Crystal & Case & Method & Remark & Bader charge of Mo (ground state) [e] & Bader charge of Mo (with the core hole, counting its charge) [e] & Adsorbate's gain of Bader electrons with the core hole (which overstates the charge transfer) \\
\hline
pristine Mo(110) & Mo atom (bonded to 2 O and 2 Cl, and to 2 Mo of the surface) of intact adsorbed MoO2Cl2, coverage 0.89 per nm² & r2SCAN on r2SCAN+rVV10 geometries & partly dissociated, with a bond stretched by over 18%; at best metastable, as a reacted form is lower & 1.06 & 0.71 & 1.21 \\